{"compound": "RbYbPt3", "space_group": "P-3m1", "method": "DFT-r2SCAN", "calculated band gap [eV]": 0.00}
{"compound": "LaEuScZrO₆", "space_group": "Pc, No. 7", "method": "DFT-r2SCAN", "calculated band gap [eV]": 0.47}
{"compound": "CsCaBi", "space_group": "P6₃/mmc, No. 194", "method": "DFT-HSE06", "calculated band gap [eV]": 0.65}
{"compound": "Cs₃AgSn₄", "space_group": "Pmmn, No. 59", "method": "DFT-HSE06", "calculated band gap [eV]": 1.09}
{"compound": "RbBa₂Nb₃O₁₀", "space_group": "P1, No. 1", "method": "evGW0", "calculated band gap [eV]": 3.81}
{"compound": "YTiTaO6", "space_group": "P-31c", "method": "DFT-HSE06", "calculated band gap [eV]": 5.15}
{"compound": "BiCdO2Cl", "space_group": "P21/m", "method": "DFT-HSE06", "calculated band gap [eV]": 4.15}
{"compound": "ordered Cs₀.₅Rb₀.₅ScBr₃", "space_group": "P6̄m2, No. 187", "method": "DFT-HSE06", "calculated band gap [eV]": 0.00}
{"compound": "BaNd₂MgO₅", "space_group": "Immm, No. 71", "method": "DFT-r2SCAN", "remark": "4f levels left out", "calculated band gap [eV]": 3.14}
{"compound": "Fe₃Co₃Pt₂", "space_group": "P6̄m2, No. 187", "method": "DFT-r2SCAN", "calculated band gap [eV]": 0.00}
{"compound": "Mg₂ZnS₂Br₂", "space_group": "P3m1, No. 156", "method": "r2SCAN+rVV10", "calculated band gap [eV]": 1.94}
{"compound": "GdRhSi₃", "space_group": "I4mm, No. 107", "method": "DFT-r2SCAN", "calculated band gap [eV]": 0.00}
{"compound": "scheelite-type LiBiF₄", "method": "DFT-HSE06", "calculated band gap [eV]": 6.27}
{"compound": "RbV(AsO4)2", "space_group": "C2/m", "method": "DFT-HSE06", "calculated band gap [eV]": 2.37}
{"compound": "Hf₂ON₂", "space_group": "I4̄2d, No. 122", "method": "r2SCAN+rVV10", "calculated band gap [eV]": 1.98}
{"compound": "LiCaBi", "space_group": "P4/nmm", "method": "DFT-HSE06", "calculated band gap [eV]": 1.32}